Computed values

Q: What does r2SCAN give for monoclinic NbWS4 (#12)?
A: The DOS within ~0.2 eV of E_F is 0.500 states/eV per atom.

Q: What does PBEsol give for BaRuAs (P4/nmm) (-2% biaxial strain in the (001) plane)?
A: The DOS within ~0.2 eV of E_F is 0.759 states/eV per atom, the energy relative to the unstrained structure is 8.031 meV per atom and the ⟨σ_∥⟩ (tension positive) is -2.249 GPa.

Q: What does WC give for tetragonal ordered In0.5Al0.25Ga0.25Te (#121)?
A: The DOS within ~0.2 eV of E_F is 0.148 states/eV per atom.

Q: What does PBEsol give for Cu2SiSe3 (Imm2) (at 0.5 GPa)?
A: The DOS within ~0.2 eV of E_F is 0.105 states/eV per atom.

Q: What does WC give for hexagonal ordered BaZnGe0.5Sn0.5 (#187)?
A: The DOS within ~0.2 eV of E_F is 0.235 states/eV per atom.

Task: estimate the r2SCAN result for Zr2AgCu (P4/mmm).
Answer: DOS within ~0.2 eV of E_F 0.991 states/eV per atom and ⟨v_F⟩ 4.274 10⁵ m/s

Q: What does MN12-SX give for purple plague (AuAl2) (#225) ((001) in-plane biaxial strain of +2.4%, no out-of-plane cell relaxation)?
A: The DOS within ~0.2 eV of E_F is 0.280 states/eV per atom and the ⟨v_F⟩ is 11.95 10⁵ m/s.

Q: What does optB86b-vdW give for tetragonal BaSr2Cd (#139)?
A: The DOS within ~0.2 eV of E_F is 1.006 states/eV per atom.